{"compound": "HfMoN2", "space_group": "P-6m2", "system": "at 5 GPa", "method": "PET-OMAD-S (machine-learned potential)", "average volume per atom [Å^3/atom]": 10.5}
{"compound": "Cr2WMoN4", "space_group": "P3m1", "system": "P3m1 order with 14% unlike pairs", "method": "MACE-MPA-0 (machine-learned potential)", "Voigt–Reuss–Hill shear modulus [GPa]": 172.4, "Young's modulus E in the Hill approximation [GPa]": 448.2, "elastic constant C11 [GPa]": 578.0, "elastic constant C12 [GPa]": 265.8, "elastic constant C13 [GPa]": 234.8, "elastic constant C33 [GPa]": 751.7}
{"compound": "ReSTe", "space_group": "P-6m2", "system": "at 6 GPa", "method": "PBE+D3(BJ)", "DOS within ~0.2 eV of E_F [states/eV per atom]": 0.814}
{"compound": "α-lithium aluminate", "space_group": "R-3m", "system": "+1.2% biaxial strain in the (0001) plane", "method": "r2SCAN meta-GGA", "average electronic part of the relative permittivity": 2.933}
{"compound": "ordered W0.75Mo0.25O3", "space_group": "I4mm", "system": "-2% biaxial strain in the (001) plane", "method": "DFT (PBEsol)", "strain component in the direction normal to (001) [%]": 2.164}
{"compound": "VAl3O6", "space_group": "R3", "method": "DFT (PBE)", "enthalpy of formation [eV per atom]": -2.77}
{"compound": "palladium monosilicide", "space_group": "P213", "method": "DFT (PBE)", "ρ [g/cm3]": 7.679, "average nearest-neighbor distance [Å]": 2.580, "unit-cell parameter a [Å]": 4.882, "mean distance d_avg of the 13 nearest atoms from the Pd site [Å]": 2.804, "measured": "PdSi (MnP type, Pnma): density 7.76 g/cm³"}
{"compound": "Ti3TaO8", "space_group": "Immm", "method": "SevenNet-l3i5 (machine-learned potential)", "lowest optical phonon frequency at Γ (imaginary shown as negative) [cm⁻¹]": 79.58}
{"compound": "Ga2AlSb3", "space_group": "P63mc", "method": "DFT (PBE)", "average volume per atom [Å^3/atom]": 30.1}
{"compound": "Au3Ni3Sn2", "space_group": "P-6m2", "method": "MACE-MPA-0 (machine-learned potential)", "elastic constant C11 [GPa]": 101.0, "elastic constant C12 [GPa]": 101.7, "elastic constant C13 [GPa]": 110.2, "elastic constant C33 [GPa]": 173.2, "elastic constant C44 [GPa]": 38.70}
{"compound": "HfZr2NbO8", "space_group": "Pmm2", "method": "AM05", "remark": "doubtful", "DOS within ~0.4 eV of E_F [states/eV per atom]": 0.256}
{"compound": "PbBr2", "system": "sheet", "method": "PW91", "ionization potential (IP) [eV]": 7.15}